OsAs2 (space group I4/mcm) by r2SCAN meta-GGA → formation energy 0.28 eV/atom